Calculated properties

With r²SCAN-D4//rev-vdW-DF2, we obtain for solid Mg(thd)2(tmeda) (molecular crystal, space group P21/c, 4 formula units per primitive cell, an ordered model of a disordered crystal) (remark: the same calculation in rev-vdW-DF2 missed its lab check on differences between like compounds) a ΔE_sub (static, no vibrations) of 119.6 kJ mol⁻¹, an approximate solid-to-gas enthalpy change at 298 K (static energy change − 2RT) of 114.7 kJ mol⁻¹ and a D4 term of the sublimation energy excluding zero-point and thermal effects of 91.3 kJ mol⁻¹. Calculations on solid Ga(PEt3)Cl3 (molecular crystal, SG P21/c, 4 f.u./primitive cell) with rev-vdW-DF2 (remark: this method missed its lab check on differences between like compounds; this functional's sublimation energies depend on the pseudopotentials) yield a ΔE_sub (static, no vibrations) of 124.1 kJ mol⁻¹, an approximate solid-to-gas enthalpy change at 298 K (static energy change − 2RT) of 119.1 kJ mol⁻¹, an energy cost of breaking up the lattice into free molecules without geometry relaxation of 132.6 kJ mol⁻¹ and a negative of the monomer deformation energy in the crystal (−E_def) of -8.5 kJ mol⁻¹. With rev-vdW-DF2, we obtain for solid Ga(C6H14NS)2Cl (C6H14NS has SMILES CN(C)CC(C)(C)[S-]) (molecular crystal, space group P212121, 4 formula units per primitive cell, hypothetical packing copied from the In analogue) (remark: this method missed its lab check on differences between like compounds; this functional's sublimation energies depend on the pseudopotentials) a ΔE_sub (static, no vibrations) of 128.8 kJ mol⁻¹, an approximate solid-to-gas enthalpy change at 298 K (static energy change − 2RT) of 123.8 kJ mol⁻¹, an energy cost of breaking up the lattice into free molecules without geometry relaxation of 134.3 kJ mol⁻¹ and a negative of the monomer deformation energy in the crystal (−E_def) of -5.5 kJ mol⁻¹. With rev-vdW-DF2, we obtain for the formation of gas-phase Rh4F20 from crystalline Rh4F20 (molecular crystal, SG P21/c, 2 f.u./primitive cell) (remark: this method missed its lab check on differences between like compounds; a free molecule has an imaginary mode; a free molecule's electronic state is unsure; this functional's sublimation energies depend on the pseudopotentials) a ΔE_sub (static, no vibrations) of 115.0 kJ mol⁻¹, an enthalpy of sublimation at 298 K of 110.4 kJ mol⁻¹, an energy cost of breaking up the lattice into free molecules without geometry relaxation of 116.4 kJ mol⁻¹ and a negative of the monomer deformation energy in the crystal (−E_def) of -1.4 kJ mol⁻¹. Calculations on solid Ni(C6H14NO)2 (C6H14NO has SMILES CN(C)C(C)(C)C[O-]) (molecular crystal, space group Pbca, Z = 4) with r²SCAN+rVV10//rev-vdW-DF2 (remark: the same calculation in rev-vdW-DF2 missed its lab check on differences between like compounds) yield a ΔE_sub (static, no vibrations) of 136.9 kJ mol⁻¹ and an enthalpy of sublimation at 298 K of 132.0 kJ mol⁻¹. Calculations on the sublimation Zn2(C10H12NO)2(Et)2(s) → Zn2(C10H12NO)2(Et)2(g) (C10H12NO has SMILES CC(C)N=c1cccccc1[O-]) (P-1 molecular crystal with 1 formula unit in the primitive unit cell) with rev-vdW-DF2 (remark: this method missed its lab check on differences between like compounds; this functional's sublimation energies depend on the pseudopotentials) yield a ΔE_sub (static, no vibrations) of 176.6 kJ mol⁻¹, an approximate solid-to-gas enthalpy change at 298 K (static energy change − 2RT) of 171.6 kJ mol⁻¹, an energy cost of breaking up the lattice into free molecules without geometry relaxation of 191.2 kJ mol⁻¹ and a negative of the monomer deformation energy in the crystal (−E_def) of -14.6 kJ mol⁻¹. Calculations on solid C15H30N3S6Sb (SMILES CCN(CC)C(=S)[S][Sb]([S]C(=S)N(CC)CC)[S]C(=S)N(CC)CC) (molecular crystal, space group P21/c, 4 formula units per primitive cell, an ordered model of a disordered crystal) with rev-vdW-DF2 (remark: this method missed its lab check on differences between like compounds; this functional's sublimation energies depend on the pseudopotentials) yield a ΔE_sub (static, no vibrations) of 206.4 kJ mol⁻¹, an approximate solid-to-gas enthalpy change at 298 K (static energy change − 2RT) of 201.4 kJ mol⁻¹, an energy cost of breaking up the lattice into free molecules without geometry relaxation of 220.9 kJ mol⁻¹ and a negative of the monomer deformation energy in the crystal (−E_def) of -14.5 kJ mol⁻¹. With PBE0-D4//rev-vdW-DF2, we obtain for solid Mo(C8H10)(CO)3 (C8H10 has SMILES Cc1cccc(C)c1) (molecular solid in P21/m, primitive cell of 2 formula units, assumed to pack like the corresponding chromium compound) (remark: the same calculation in rev-vdW-DF2 missed its lab check on differences between like compounds) a ΔE_sub (static, no vibrations) of 104.8 kJ mol⁻¹, an enthalpy of sublimation at 298 K of 98.9 kJ mol⁻¹ and a D4 term of the sublimation energy excluding zero-point and thermal effects of 88.5 kJ mol⁻¹.